| formula | symmetry | system | theory | remark | ⁷³Ge A-tensor principal component with the smallest absolute value [MHz] | intermediate-magnitude principal value of the ⁷³Ge hyperfine tensor [MHz] | ⁷³Ge A-tensor eigenvalue of largest magnitude [MHz] |
|---|---|---|---|---|---|---|---|
| diamond-cubic Ge | Fd-3m | vacancy of Ge, at the measured lattice, charge -3, spin 1/2, about C1 symmetry, nucleus: Ge with 3 Ge at 2.49 to 2.54 Å, 3.19 Å from the atom with the most spin | HSE06 | probably depends on the cell's size; sensitive to the k-mesh; the isotropic part lacks core polarization | -138 | -139 | -153 |
| quartz-type germanium(IV) oxide | - | vacancy–vacancy complex (V_O–V_O), charge +1, spin 1/2, about C1 symmetry, nucleus: Ge with 3 O at 1.76 to 1.77 Å and 1 Ge at 2.56 Å, 2.56 Å from the atom with the most spin | HSE06 | this charge is never the stable one; the isotropic part lacks core polarization | -248 | -249 | -273 |